Calculated properties

Within r2SCAN+rVV10, the reaction Zr-O + H2O → Zr-OH + H-O of one molecule with one Zr-O bond in ZrSiO4 (amorphous) (at one 1.99 Å bond picked as typical, with the attacked Zr bonded to 8 O, and the leaving O to 1 Si and 1 Zr at an angle of 160° to the bond, in the product) (remark: a learned potential made the glass; other bonds change too; the attacked bond doesn't fully break) is found to have an internuclear distance r between the attacked zirconium and the leaving oxygen of 2.34 Å, a distance between the attacked Zr and the O of the molecule of 2.45 Å, an interatomic distance between the reacting molecule's O and the migrating H of 3.14 Å and a distance between the leaving-group oxygen and the transferring hydrogen of 1.05 Å.
P_O in rhombohedral YOF was studied in r2SCAN with HSE06 band edges (remark: a further charge may be stable; this method missed its lab check), where its most positive stable charge equals 5 e and its minimum stable charge q_min equals -1 e.
Within r2SCAN+rVV10, a 4-atom copper nucleus on the clean NiAl(110) surface (lowest form found, unreacted with the surface) (remark: this method missed its lab check) is found to have a binding energy per atom relative to isolated adatoms (positive = bound) of 0.15 eV, an E_detach (one atom to an isolated adatom) of 0.29 eV, a formation energy per atom relative to the bulk metal of 0.52 eV, a mean adsorption energy per atom relative to free atoms (positive = exothermic) of 3.62 eV and an energy cost of dividing into two surface-bound clusters with 2 and 2 atoms of 0.39 eV.
Within scalar-relativistic r2SCAN, an isolated neutral Tc–W atom pair (lowest electronic state found, relative to the separate atoms) (remark: not checked against measurements; r2SCAN's free Tc atom has a configuration that isn't the lowest in CCSD(T); lacks spin-orbit coupling, which matters here) is found to have a pair potential V(r) at r = 1.1 Å of 127.3 eV, a pair potential V(r) at r = 1.2 Å of 74.33 eV, a pair potential V(r) at r = 1.3 Å of 41.89 eV, a pair potential V(r) at r = 1.4 Å of 22.10 eV, a pair potential V(r) at r = 1.5 Å of 10.20 eV and a pair potential V(r) at r = 1.6 Å of 3.254 eV.